ωB97M-V/SMD//B3LYP-D4 predicts that the second intermediate in the aqueous cleavage of the Si-N bond of Si(NH2)2(OH)-NH2 (a cluster model of silicon nitride) by two HF (3 further explicit waters, etchant at 1 mol/L, its parts already together, associative path; at this point: adduct) has a bond order (Wiberg) of the Si–N linkage to the departing fragment of 0.45, a q_IAO(central Si) of 1.84 e, a q_IAO(leaving N) of -0.76 e and a new-bond Si–F Wiberg index of 0.56.

r²SCAN+rVV10 predicts that a surface O atom (bonded to 4 Hf; 2.7 Å below the adsorbate-free surface's top heavy atom) beside intact adsorbed MoF6 on bare (001) surface of monoclinic HfO2 (coverage 0.95 per nm²) (remark: the surface is metastable, as it has a lower form; partly dissociated, with a bond stretched by over 18%; at best metastable, as a reacted form is lower; a bond of the surface opens) has an O-Hf bond length (min) of 2.05 Å and an O-Hf bond length (max) of 2.51 Å.

harmonic transition-state theory on r²SCAN+rVV10//rev-vdW-DF2 gives the elementary step Nb(CH3)3Cl2* → Nb(CH2)(CH3)2Cl2* + H* on the Si-terminated (10-12) surface of NbSi2 at a preadsorbed Si coverage of 13.7 nm⁻² (1.53 nm² cell) (remark: the same calculation in rev-vdW-DF2 missed its lab check on clean surfaces' barriers; an adsorbed state may be short-lived; a ligand has nearly left the adsorbed molecule; the layer has a lower arrangement that the search missed; may be too fast, as any rise to the separated fragments isn't counted) a log10(k1/s⁻¹), forward step, T = 200 °C of -1.3, a log10(k1/s⁻¹), forward step, T = 300 °C of 1.2 and a log10(k1/s⁻¹), forward step, T = 400 °C of 3.0.

r²SCAN+rVV10 predicts that the reaction SiH2Cl2(g) + NH2* → NH(SiH2Cl)* + HCl(g) (exchange with a surface group; the two bonds swap partners) at a surface In atom on otherwise H-terminated InN(0001) (H on three top atoms in four, a neighbouring In bears H, 1.30 nm² cell) (remark: the surface rearranged as it relaxed) has a ZPE(adsorbed state before reaction) − ZPE(separated reactants) of 0.01 eV and a zero-point energy correction to the reaction energy from the separated reactants to the separated products of -0.14 eV.